At the PBE0 level, trigonal In5AlN6 (P3m1) shows a calculated maximum bandgap in the neighbourhood of the Fermi energy of 1.772 eV and a calculated occupied-unoccupied gap of 1.772 eV. At the hybrid DFT (HSE06) level, the (11-20) facet of rhombohedral CdMnS2 (R3m) (thickness t = 4.1 Å) (remark: not the ground state) shows an ionization energy of 5.84 eV. At the DFT-PBEsol level, the Li_i^{0} defect in rhombohedral octalithium plumbate (R-3) (30 atoms per supercell) shows a maximum host-atom displacement of 0.309 angstrom. According to DFT-PBE, the (001) facet of orthorhombic Mg2ZnO3 (Immm) (thickness t = 4.5 Å) has an ionization energy of 3.93 eV. According to DFT (LDA), monoclinic W4S4Se3Te (Pm) has a calculated maximum bandgap in the neighbourhood of the Fermi energy of 0.865 eV and a calculated occupied-unoccupied gap of 0.865 eV. At the DFT-PBEsol level, a (010) film of tantala (thickness ≈ 13 Å) shows an electron affinity of 4.75 eV. At the PET-OMat-S (machine-learned potential) level, monoclinic Ti4Si3Ge (P2/m) shows an E_form of -0.52 eV/atom. According to DFT (r2SCAN), the V_Hf^{0} defect in a sheet of hafnium tritelluride (32 atoms per supercell) (remark: doubtful) has a work function Φ of 5.06 eV. According to HSE06+D3(BJ), Al3P2As (P1) has a calculated maximum bandgap in the neighbourhood of the Fermi energy of 2.134 eV and a calculated occupied-unoccupied gap of 2.134 eV. At the DFT-PBEsol level, the (100) facet of orthorhombic TiPtSi2 (Pmn21) (thickness t = 4.0 Å) shows a mean nearest-neighbour distance of 2.442 angstrom, a separation of the film's two opposite outermost atomic planes of 2.269 angstrom and a minimum atomic pair distance r_min of 2.405 angstrom. At the DFT-PBE level, rock-salt scandium nitride shows a Hill-averaged shear modulus GH of 155.6 GPa, a Young's modulus E in the Hill approximation of 370.3 GPa, a single-crystal elastic constant C11 of 387.3 GPa, a single-crystal elastic constant C12 of 105.1 GPa, a single-crystal elastic constant C44 of 166.0 GPa and a νH of 0.190. According to HSE06@PBE, the Sn_Si defect (site 3 of 3) in trigonal Si6C5Ge (P31m) (1 of 18 replaced) has a calculated maximum bandgap in the neighbourhood of the Fermi energy of 2.215 eV and a calculated occupied-unoccupied gap of 2.215 eV. According to PBE+D3(BJ), the S_Br defect (1-fold site) in monoclinic titanium tetrabromide (C2/c) (12.5% S-doped) has a total spin moment per cell of 1 μB and a maximum site-projected spin moment of 0.279 μB. At the WC level, cubic WAu (Pm-3m) (remark: doubtful: it includes the strain energy of another functional's geometry) shows a mixing energy relative to Au and W in the Im-3m structure of 746.8 meV atom⁻¹. At the DFT-PBE level, the (100) facet of tetragonal TiGeSb (P4/nmm) (thickness t = 7.4 Å) shows an electronic DOS in a window of about ±0.2 eV centered on the Fermi energy of 0.750 states/eV per atom. According to CHGNet 0.3.0 (machine-learned potential), rhombohedral MnBiFeRuO6 (R3) (remark: not the ground state) has a single-crystal elastic constant C44 of 33.62 GPa, a highest Γ-point phonon frequency of the simulation cell of 531.5 1/cm, a νH of 0.364, an isotropic aggregate VP of 4.673 km s⁻¹, a polycrystalline shear wave velocity of 2.163 km s⁻¹ and a θD from elastic constants of 316.4 K. At the DFT-PBE level, tetragonal Ga4BiSb3 (I4mm) (remark: doubtful) shows a lattice parameter c of 10.29 angstrom. According to DFT-PBE, monoclinic Y3ScAl2N6 (C2) has an average high-frequency dielectric constant of 8.993. At the DFT-PBEsol level, the (10-10) facet of wurtzite magnesium telluride (thickness t = 4.0 Å) shows a calculated direct band gap of 2.867 eV. Experimentally, bulk MgTe (β, wurtzite, P63mc) has a band gap of 3.49 eV (direct). According to DFT-PBE, the (10-10) facet of trigonal PdNi2 (P-3m1) (thickness t = 6.9 Å) has a γ_surf of 1.76 J m-2. At the PBE+D3(BJ) level, the Se_S defect in monoclinic Hg3S2Te (C2) (1 of 8 replaced) shows an a of 7.693 angstrom, a b of 4.239 angstrom, a lattice parameter c of 9.723 angstrom, an average bond length at the dopant site (2 nearest neighbors) of 2.548 angstrom and a volume change per atom of 0.704 %. At the hybrid DFT (HSE06) level, the (010) surface of Sr3P4 (Fdd2) (4.3 Å film) shows an ionization energy of 3.56 eV. According to PBEsol+D3, the V_P^{0} defect (site 1 of 2) in orthorhombic MgSiP2O8 (Amm2) (24 atoms per supercell) has a total spin moment per cell of 3 μB and a maximum site-projected spin moment of 0.916 μB. At the GFN1-xTB (tight binding) level, rhombohedral PbSi3GeC5 (R3m) shows an average electron effective mass of 0.43 m₀.